Task: estimate the rev-vdW-DF2 result for an ordered monolayer of the thiol C6H6S (R-SH → RS* + H*, R = phenyl, H* on a surface anion) on adsorbate-free monoclinic ZrO2(-111) surface (2.25 molecules per nm², 1 per cell).
Answer: mean number of bonds to the surface 2 per molecule and mean bond length from the molecule's S to the surface's Zr 2.78 Å

Q: What does r2SCAN+rVV10 give for tetragonal ZrO2 in P42/nmc with non-compensating O vacancies at 3.12% of the O sites (clamped to the polar phase's (111) plane at +2% biaxial strain, in its own lowest orientation, Zr32O62 cell)?
A: The mean Born effective charge of Zr is 5.31 e and the mean Born effective charge of O is -2.74 e.

Task: estimate the r2SCAN result for Al at the Σ19 (116)[1-10] symmetric tilt grain boundary in bcc Mo (1.63 solute atoms per nm²) (remark: this method missed its lab check).
Answer: segregation energy from its most stable site in bulk Mo (negative if bound) (most stable site) -0.67 eV

Q: What does r2SCAN give for a Mg–H defect pair (Mg_Ga–H_i) in gallium nitride (charge 0, Cs symmetry)?
A: The bond length H-N (at the defect) is 1.026 Å, the distance H···N (to the nearest acceptor that the defect's H faces) is 2.255 Å and the net spin moment is 0 μB.

Task: estimate the HSE06 (partly with r2SCAN force constants) + T-matrix and Boltzmann transport result for interstitial O in wurtzite AlN (P63mc) (charge -2, no free-carrier scattering, averaged over directions) (remark: the same calculation in r2SCAN missed its lab check on dopants that give free carriers; the defect's scattering is probably a little low).
Answer: lattice thermal conductivity at 300 K (1e17 defects/cm³) 339 W/(m K), lattice thermal conductivity at 300 K (1e18 defects/cm³) 327 W/(m K), lattice thermal conductivity at 300 K (1e19 defects/cm³) 258 W/(m K), lattice thermal conductivity at 300 K (1e20 defects/cm³) 118 W/(m K) and lattice thermal conductivity at 300 K (1e21 defects/cm³) 36.0 W/(m K)

Task: estimate the scalar-relativistic PBE0 result for the B–V pair (neutral atoms, isolated) (lowest electronic state found, relative to the separate atoms) (remark: not checked against measurements).
Answer: interaction energy (0.35 Å apart) 733.0 eV, interaction energy (0.4 Å apart) 525.0 eV, interaction energy (0.45 Å apart) 388.7 eV, interaction energy (0.5 Å apart) 293.8 eV, interaction energy (0.6 Å apart) 169.3 eV and interaction energy (0.7 Å apart) 95.47 eV

Q: What does PBE0-D3(BJ)//ωB97X-D3(BJ) give for the gas-phase reaction Hf(CH3O)(MeCp)2(CH3) + HOSiH2OSiH2OH → Hf(OSiH2OSiH2OH)(CH3O)(MeCp)2 + CH4 (second reactant: a molecular model of a pair of neighbouring silanols; surface modeled: silica) (remark: not checked against measurements; a proton relay through the neighboring OH wasn't searched, and can be far lower)?
A: The activation enthalpy at 298 K (from separated reactants, singlet path) is -1.0 kJ/mol.

Task: estimate the r2SCAN+rVV10 result for Sb on In's site in free-standing monolayer InSe.
Answer: most stable charge with Fermi level in mid gap 0.00 e

Q: What does r2SCAN+rVV10 give for one Au atom adsorbed on 4% biaxially tensile-strained free-standing pristine monolayer h-BN (remark: not checked against measurements)?
A: The barrier to pass through the sheet from where it lands is 7.02 eV.

Q: What does optB88-vdW//rev-vdW-DF2 give for the reaction Ru(EtCp)(dmpd)(g) + 28 N2O(g) → Ru(s) + 14 CO2(g) + 10 H2(g) + 28 N2(g) (dmpd: 2,4-dimethylpentadienyl) (remark: this method missed its lab check, putting depositions too far uphill)?
A: The electronic reaction energy is -64.81 eV, the reaction free energy with each gas at 1 bar (200 °C) is -83.15 eV, the reaction free energy with each gas at 1 bar (300 °C) is -86.34 eV and the reaction free energy with each gas at 1 bar (400 °C) is -89.60 eV.

Q: What does r2SCAN-D4/SMD//B3LYP-D4 give for the aqueous cleavage of the Si-O bond of Si(CH2NH2)(OH)2-OSiH3 (a cluster model of a low-k film or a silane's monolayer) by F⁻ (3 further explicit waters, etchant at 1 mol/L, associative path) (remark: this method missed its lab check)?
A: The Gibbs energy barrier at 25 °C (largest rise from the reactants or any minimum reached first) is 49.4 kJ/mol and the log10 of the Eyring rate per bond in s⁻¹ (25 °C, 1 mol/L of etchant) is 4.1.

Task: estimate the HSE06 on r2SCAN+rVV10 geometries result for polar orthorhombic (Pca21) HfO2 with Ca on 3.12% of the cation sites and compensating vacancies on 1.56% of the O sites ((001) film at +1% biaxial strain, one quasi-random Hf31CaO63 cell, uniform polarization reversal through the tetragonal structure) (remark: the tetragonal structure is no minimum here, so the path may pass by others).
Answer: calculated band gap (at the transition state) 5.68 eV

Q: What does HSE06 on r2SCAN geometries give for an extra Cu atom in fluorosilicate glass (SiOF) with 7% F (charge +2, Fermi level at mid-gap, mean over cells' lowest sites) (remark: not checked against measurements; the glass is a bond-switching model)?
A: The solution energy (against a free Cu atom) is 1.31 eV.

Task: estimate the transition-state theory on optB88-vdW//r2SCAN+rVV10 result for tricarbonyl(2,3-dimethylbutadiene)ruthenium adsorbed on a full inhibitor layer of aniline (bound by aniline → C6H6N* + ½ H2; 4.5 per nm²) on bare TiN(100) (1.78 nm² cell) (remark: not checked against measurements; its electronic state is in doubt; with estimated vibrations).
Answer: log10 of the rate constant of molecular desorption in s⁻¹ (150 °C) 12.9

Task: estimate the LAK on r2SCAN geometries result for a Ga atom (neighbours O at 1.81, 1.83, 1.87 and 1.90 Å; nearest metal Zn at 3.04 Å; 4.14 Å from the defect) at an O vacancy (charge +1; the missing O was bonded to 1 In, 1 Ga and 1 Zn; nearest metals Ga at 1.7 Å, Zn at 2.0 Å, In at 2.5 Å, Ga at 3.1 Å and In at 3.4 Å) in amorphous oxide with a metal composition of In:Ga:Zn = 1:3:2 (remark: not checked against measurements; a learned potential made the glass; the isotropic part lacks core polarization; this form is never the stable one in HSE06).
Answer: isotropic ⁶⁹Ga hyperfine coupling 52.1 MHz, principal ⁶⁹Ga hyperfine value (smallest in size) 47.7 MHz, principal ⁶⁹Ga hyperfine value (middle in size) 47.9 MHz and principal ⁶⁹Ga hyperfine value (largest in size) 60.7 MHz

Q: What does HSE06 ΔSCF on r2SCAN+rVV10 geometries give for a surface Hf atom (bonded to 6 O, and to Cl of the adsorbate; 3.2 Å below the adsorbate-free surface's top heavy atom) beside intact adsorbed TiCl4 on amorphous HfO2 surface with OH at an areal density of 6.7 nm⁻² (coverage 0.84 per nm²) (remark: its lab check passed, but had no case like this; one small patch, and a learned potential made the glass; its calibration, in a metal, may not carry over; a bond of the surface opens; less sure for a transition metal in a compound)?
A: The core-level Hf 4f7/2 binding energy (from the vacuum level of the adsorbate-free surface, calibrated to one measured line) is 21.30 eV.

Task: estimate the r2SCAN+rVV10 result for the reaction O-H* + Hf(NEtMe)4 → O-Hf(NEtMe)3* + HNEtMe (first ligand exchange) on hydroxyl-covered (0001) face of hexagonal La2O3 with an areal density of 10.0 OH nm⁻² (1.20 nm² cell).
Answer: zero-point correction to the adsorption energy before reaction 0.03 eV and zero-point correction to the reaction energy (from the separated reactants to the separated products) 0.06 eV

Task: estimate the r2SCAN result for In hopping between interstitial positions in corundum (alumina) (path: the lowest for long-range travel along one line, charge +1) (remark: a rival form or path lies close; not checked against measurements).
Answer: lowest principal value of the saddle's elastic dipole less the ground state's orientation average (positive if it expands the crystal) -12.8 eV, middle principal value of the saddle's elastic dipole less the ground state's orientation average (positive if it expands the crystal) 4.4 eV and highest principal value of the saddle's elastic dipole less the ground state's orientation average (positive if it expands the crystal) 22.7 eV

Task: estimate the DD-PBE0 result for substitutional N on the O site in amorphous In-Zn-O (In:Zn = 1:2) (at an O site originally bonded to Zn at 1.92 Å, Zn at 1.99 Å, Zn at 2.06 Å, In at 2.28 Å) (remark: a learned potential made the glass; not checked against measurements, and a related check on crystals missed; one site in one model).
Answer: transition level below conduction band (+1/-1) 0.49 eV and transition level above valence band (+1/-1) 2.24 eV

Q: What does ωB97M-V/SMD//B3LYP-D4 give for the third transition state in the aqueous cleavage of the Y-O bond of YF2(H2O)-OY(OH)2(H2O) (a cluster model of Y2O3) by F⁻ (3 further explicit waters, etchant at 1 mol/L, a path on which the metal first binds the new group; at this point: Y-O breaks)?
A: The Y-O Wiberg bond order (bond to the leaving group) is 0.09, the intrinsic atomic orbital charge on the central Y is 1.56 e and the intrinsic atomic orbital charge on the leaving O is -0.70 e.

Q: What does r2SCAN + T-matrix and Boltzmann transport give for Hf on Ga's site in ZnInGaO4 (R3m) (ordered model, charge +1, no free-carrier scattering, 1e20 defects/cm³, averaged over directions) (remark: this method missed its lab check on dopants that give free carriers; the defect's scattering is probably a little low; the real, disordered material conducts heat much less well)?
A: The lattice thermal conductivity at 300 K (with only the defect's force-constant change) is 23.9 W/(m K).

Task: estimate the PBEsol result for Hf0.5Zr0.5O2:La (Pca2₁, 6.25% cation-site substitution, 1.56% of O sites vacant for charge balance) ((111) film at -1% biaxial strain, one quasi-random Hf15Zr15La2O63 cell, uniform polarization reversal through the tetragonal structure) (remark: not checked against measurements; the tetragonal structure is distorted).
Answer: switching barrier 57.7 meV per formula unit, energy of the reversed state relative to the start, with the dopants left in place 43.8 meV per formula unit and spontaneous polarization (half the charge switched along c) 48.9 μC/cm²

Q: What does RPBE//rev-vdW-DF2 give for an adsorbed NH layer on the Si-terminated (021) surface of C49-phase TiSi2 (lattice constants a < c < b) (1.36 nm² cell) (remark: not checked against measurements; the surface itself rearranges)?
A: The mean formation energy per adsorbate (14.7 per nm², against NH3(g) and H2(g)) is 0.01 eV and the mean formation energy per adsorbate (15.5 per nm², against NH3(g) and H2(g)) is 0.06 eV.

Task: estimate the ωB97M-V//ωB97X-D3(BJ) result for the gas-phase electron-impact dissociative ionization GaO2 + e⁻ → O⁺ + GaO + 2e⁻ (remark: not checked against measurements).
Answer: thermochemical threshold energy at 0 K 16.73 eV

Task: estimate the DD-r2SCAN result for Rh replacing Si in zincblende Si0.5Ge0.5 (an ordered alloy, net spin 1 μB at charge 0 and 0 μB at charge -1) (remark: the same atoms are lower as another defect).
Answer: transition level above valence band (0/-1) 0.81 eV and transition level below conduction band (0/-1) 0.29 eV

Task: estimate the B2GP-PLYP-D3(BJ)//ωB97X-D3(BJ) result for the gas-phase dissociative ionization e⁻ + Ni(CO)3(CNMe) → Ni(CO)2(CNMe) + CO⁺ + 2 e⁻ (CNMe: methyl isocyanide) (remark: not checked against measurements).
Answer: thermochemical threshold energy at 0 K 15.68 eV

Q: What does r2SCAN give for S replacing Al in scandium trialuminide (Pm-3m, #221) (remark: not checked against measurements)?
A: The formation energy relative to that of S's most stable site (extreme Al-rich limit, where a native defect costs no energy) is 0.48 eV, the formation energy relative to that of S's most stable site (extreme Sc-rich limit, where a native defect costs no energy) is 0.00 eV and the formation energy relative to that of S's most stable site (chemical potentials midway between their two extremes) is 0.00 eV.

Q: What does r2SCAN ΔSCF on r2SCAN+rVV10 geometries give for a Co atom (in C4CoO4; bonded to 4 C, and to Si of the surface; Co-C 1.76 to 1.83 Å, Co-surface Si 2.46 Å) of reacted Co2(CO)8 (split into 2 × C4CoO4 (on Co and Si)) on (111)-oriented CoSi2 with a bare surface ending in the atomic planes Si, Co, Si (coverage 0.91 per nm²) (remark: not checked against measurements; other products may be lower; less sure for a transition metal in a compound)?
A: The core-level Co 2p3/2 binding-energy shift (relative to Co bonded to 5 C and Co in gaseous Co2(CO)8, after adding the adsorbate-free surface's work function) is -1.77 eV, the initial-state part of the Co 2p3/2 shift (relative to Co bonded to 5 C and Co in gaseous Co2(CO)8, after adding the adsorbate-free surface's work function) is 0.42 eV and the final-state (screening) part of the Co 2p3/2 shift (relative to Co bonded to 5 C and Co in gaseous Co2(CO)8, after adding the adsorbate-free surface's work function) is -2.19 eV.

Q: What does r2SCAN + Boltzmann transport with a constant relaxation time give for SnPtSr (Pnma, #62) (r2SCAN structure, axes b < a < c) (remark: this method missed its lab check on Hall coefficients for a constant mean free path; the mean Hall coefficient's sign depends on the scattering that is assumed)?
A: The ordinary weak-field Hall coefficient at 295 K (negative if electron-like) (field along a) is 5.70 ×10⁻¹⁰ m³/C, the ordinary weak-field Hall coefficient at 295 K (negative if electron-like) (field along b) is -1.94 ×10⁻¹⁰ m³/C, the ordinary weak-field Hall coefficient at 295 K (negative if electron-like) (field along c) is 3.09 ×10⁻¹⁰ m³/C and the ordinary weak-field Hall coefficient at 295 K (negative if electron-like) (averaged over directions) is 2.28 ×10⁻¹⁰ m³/C.

Q: What does CCSD(T)//ωB97X-D3(BJ) give for the dissociative attachment process e + AsFCl2 → F⁻ + AsCl2 in the gas phase (remark: not checked against measurements)?
A: The thermochemical threshold energy at 0 K is 1.21 eV.

Q: What does harmonic transition-state theory on RPBE//rev-vdW-DF2 give for the formation of Al(Me-amd)(CH3)* and CH3* from Al(Me-amd)(CH3)2* at the Al/Ir-terminated (110) surface of IrAl (Me-amd: N,N'-dimethylacetamidinate) (remark: the barrier may be too low, as DFT didn't follow the whole path)?
A: The log10 of the forward rate constant in s⁻¹ (200 °C) is 4.2, the log10 of the forward rate constant in s⁻¹ (300 °C) is 5.7, the log10 of the forward rate constant in s⁻¹ (400 °C) is 6.7, the log10 of the backward rate constant in s⁻¹ (300 °C, per site at unit coverages) is -2.2 and the log10 of the reaction probability per collision from the gas (300 °C) is -15.2.

Q: What does HSE06//r2SCAN+rVV10 give for the removal of one surface atom as SiF(g) on 4H-SiC(0001), with one H on each top Si atom, after adsorbing 2.0 HF per nm² (0.98 nm² cell) (remark: not checked against measurements; a rebuilt layer, which a real surface needn't reach; an upper bound; on the hexagonally stacked one of this polytype's two terraces)?
A: The removal energy (at the easiest site found, with any ligands taken from the surface) is 8.58 eV.